First-principles data

Compound & Symmetry & Case & Functional & Remark & Result \\
\hline
ordered PbSe0.25S0.5Te0.25 & Pmmm, No. 47 & - & PET-MAD-S 1.6 (machine-learned potential) & - & frequency of the lowest Γ-point optical mode (negative values denote imaginary frequencies) -73.79 cm-1 \\
InNiVBr6 & P312, No. 149 & - & SevenNet-l3i5 (machine-learned potential) & not the ground state; doubtful: it relaxed to a cell whose proportions differ from the given one's by over 8% & frequency of the lowest Γ-point optical mode (negative values denote imaginary frequencies) 43.80 cm-1 \\
InB3P2As2 & Cm & - & r2SCAN & - & frequency of the lowest Γ-point optical mode (negative values denote imaginary frequencies) 71.84 cm-1 \\
Lu2NiZn & Amm2, No. 38 & - & r2SCAN & - & frequency of the lowest Γ-point optical mode (negative values denote imaginary frequencies) 82.73 cm-1 \\
ordered Sn0.25Si0.75 & Imm2, No. 44 & ε_[001] = -0.8%, uniaxial & HSE06 & - & frequency of the lowest Γ-point optical mode (negative values denote imaginary frequencies) 51.53 cm-1 \\
CsLiZnTe2 & P3m1, No. 156 & - & SevenNet-l3i5 (machine-learned potential) & - & frequency of the lowest Γ-point optical mode (negative values denote imaginary frequencies) 38.91 cm-1 \\
MgPtCuGa & F-43m, No. 216 & - & BLYP & - & frequency of the lowest Γ-point optical mode (negative values denote imaginary frequencies) 81.01 cm-1 \\
InGa5Bi6 & P3m1, No. 156 & (0001) plane strained biaxially by -1% & r2SCAN & doubtful: differences from other cells or methods may come from unequal k-meshes, smearings or other settings & frequency of the lowest Γ-point optical mode (negative values denote imaginary frequencies) 20.07 cm-1 \\
KIrS2 & R3m, No. 160 & ε_[0001] = +1.5%, uniaxial & PBEsol+SOC & - & frequency of the lowest Γ-point optical mode (negative values denote imaginary frequencies) 99.74 cm-1 \\
BeCdHgSe3 & Cm, No. 8 & - & PBEsol & - & frequency of the lowest Γ-point optical mode (negative values denote imaginary frequencies) 30.92 cm-1; orientation-averaged phonon thermal conductivity at 300 K 2.264 W/mK; average κL at 300 K (isotopically pure) 2.286 W/mK \\
Hf3P4 & I-43d, No. 220 & - & PET-OMat-S (machine-learned potential) & - & frequency of the lowest Γ-point optical mode (negative values denote imaginary frequencies) 62.35 cm-1 \\
silicon diselenide & Ibam, No. 72 & P = 4 GPa & rVV10 & - & frequency of the lowest Γ-point optical mode (negative values denote imaginary frequencies) 84.35 cm-1 \\
Li2HfCl6 & P-31m & on the lattice of Li2HfBr6 & rVV10 & - & frequency of the lowest Γ-point optical mode (negative values denote imaginary frequencies) 66.06 cm-1 \\
InGa2P2Sb & Cm, No. 8 & - & MACE-MPA-0 (machine-learned potential) & - & frequency of the lowest Γ-point optical mode (negative values denote imaginary frequencies) 40.52 cm-1 \\
VPbO2 & R-3m, No. 166 & ε_[1-100] = +2%, uniaxial & CHGNet 0.3.0 (machine-learned potential) & - & frequency of the lowest Γ-point optical mode (negative values denote imaginary frequencies) -41.30 cm-1 \\
ScZr2MgN & P4/mmm, No. 123 & (001) plane strained biaxially by +2.4% & PBEsol & - & frequency of the lowest Γ-point optical mode (negative values denote imaginary frequencies) 172.7 cm-1 \\
Ag2GeS3 & Cc, No. 9 & (010) plane strained biaxially by -1% & PET-OMAD-S (machine-learned potential) & - & frequency of the lowest Γ-point optical mode (negative values denote imaginary frequencies) 19.88 cm-1 \\
RhPdZnAl & P4mm, No. 99 & - & N12 & doubtful: it relaxed to a cell whose proportions differ from the given one's by over 8% & frequency of the lowest Γ-point optical mode (negative values denote imaginary frequencies) 118.5 cm-1 \\
HfNiZn2 & F-43m, No. 216 & lattice parameters set to HfPdZn2 values & r2SCAN & doubtful: differences from other cells or methods may come from unequal k-meshes, smearings or other settings & frequency of the lowest Γ-point optical mode (negative values denote imaginary frequencies) 105.9 cm-1 \\
Mn2Fe & C2/c, No. 15 & - & r2SCAN & - & frequency of the lowest Γ-point optical mode (negative values denote imaginary frequencies) 126.1 cm-1 \\
BaRu2Sb2 & I4/mmm, No. 139 & - & PBEsol & - & frequency of the lowest Γ-point optical mode (negative values denote imaginary frequencies) 88.21 cm-1; ρph(300 K) in the ab plane 38.78 μΩ cm; phonon contribution to the c-axis resistivity at 300 K 15.31 μΩ cm; electron-phonon coupling strength λ 0.186; electronic mean free path at T = 300 K 12.28 nm \\
3R-copper gallium oxide & - & (10-10) plane strained biaxially by +1% & PET-OMat-S+D3(BJ) (machine-learned potential) & - & frequency of the lowest Γ-point optical mode (negative values denote imaginary frequencies) 123.3 cm-1 \\
KSnS3 & P-1, No. 2 & (001) plane strained biaxially by -1.5% & r2SCAN & - & frequency of the lowest Γ-point optical mode (negative values denote imaginary frequencies) 62.86 cm-1 \\
H4SnN2F2 & C2/m, No. 12 & - & HSE06+D3(BJ) & - & frequency of the lowest Γ-point optical mode (negative values denote imaginary frequencies) 123.3 cm-1 \\
MgCdInBi & Pmmm & - & MACE-MPA-0 (machine-learned potential) & doubtful: it relaxed to a cell whose proportions differ from the given one's by over 8% & frequency of the lowest Γ-point optical mode (negative values denote imaginary frequencies) 24.54 cm-1 \\
L21 MgNi2Sb & - & - & optB88-vdW & - & frequency of the lowest Γ-point optical mode (negative values denote imaginary frequencies) 96.26 cm-1 \\
Al5N2As3 & Imm2, No. 44 & - & PBEsol & - & frequency of the lowest Γ-point optical mode (negative values denote imaginary frequencies) 86.37 cm-1 \\
La2ScAlO6 & P-6m2, No. 187 & - & PBEsol & - & frequency of the lowest Γ-point optical mode (negative values denote imaginary frequencies) 56.51 cm-1; average electronic part of the relative permittivity 3.861; long-wavelength index of refraction (isotropic average) 1.965 \\
ordered Ba0.5Sr0.5AgP & P-3m1, No. 164 & (0001) plane strained biaxially by -1.2% & PBEsol+SOC & - & frequency of the lowest Γ-point optical mode (negative values denote imaginary frequencies) 78.06 cm-1 \\
Co2Ni3Ag & P4/mmm, No. 123 & (001) plane strained biaxially by +1.5% & SevenNet-0 (machine-learned potential) & - & frequency of the lowest Γ-point optical mode (negative values denote imaginary frequencies) 70.27 cm-1 \\
MgRuSn2O6 & C2/m & - & MACE-MPA-0 (machine-learned potential) & - & frequency of the lowest Γ-point optical mode (negative values denote imaginary frequencies) -135.0 cm-1 \\
Pt2ZnGa2 & P-3m1, No. 164 & - & HISS & - & frequency of the lowest Γ-point optical mode (negative values denote imaginary frequencies) 96.51 cm-1 \\